First-principles data

An As-on-Al substitution in α-Al<sub>2</sub>O<sub>3</sub> in R-3c (net magnetization 0 μB (q = -2), 1 μB (q = -3)) was studied in DFT (r2SCAN) (remark: one charge is never the lowest (negative U); from an extrapolated curve; such values missed their lab check), where its Franck–Condon relaxation energy in charge state -3 after a vertical transition from charge state -2 equals 1.93 eV and its Huang–Rhys factor on the q = -3 potential energy surface, starting from the q = -2 structure equals 43. Zr on Si's site next to interstitial Li in alpha-quartz SiO2 in P3221 (net spin 1 μB at charge 0 and 0 μB at charge -1) was studied in DFT (r2SCAN) (remark: such values missed their lab check), where its Franck–Condon relaxation energy in charge state 0 after a vertical transition from charge state -1 equals 3.37 eV. Within DFT (r2SCAN), a complex of a C vacancy and a Si-on-C antisite in 4H-SiC in P6<sub>3</sub>mc (C(k) and C(k) sites, total magnetization 1 μ_B (q = -1) and 0 μ_B (q = -2)) (remark: the same atoms are lower as another defect; it has rearranged away from the named sites; such values missed their lab check) is found to have a Franck–Condon relaxation energy in charge state -1 after a vertical transition from charge state -2 of 0.46 eV and a Franck–Condon relaxation energy in charge state -2 after a vertical transition from charge state -1 of 0.72 eV. Within hybrid DFT (HSE06), a complex of the O self-interstitial and a Ga-on-Zn antisite in InGaZnO<sub>4</sub> (indium gallium zinc oxide) in P2/m (ordered cation arrangement, net magnetization 1 μB (q = 0), 0 μB (q = -1)) (remark: one charge is never the lowest (negative U); such values missed their lab check) is found to have a Franck–Condon relaxation energy in charge state 0 after a vertical transition from charge state -1 of 1.23 eV, a Huang–Rhys factor on the q = 0 potential energy surface, starting from the q = -1 structure of 43, a ħΩ (charge 0, 0/-1 configuration coordinate) of 25 meV, a Franck–Condon relaxation energy in charge state -1 after a vertical transition from charge state 0 of 1.77 eV, a Huang–Rhys factor on the q = -1 potential energy surface, starting from the q = 0 structure of 60 and a ħΩ (charge -1, 0/-1 configuration coordinate) of 27 meV.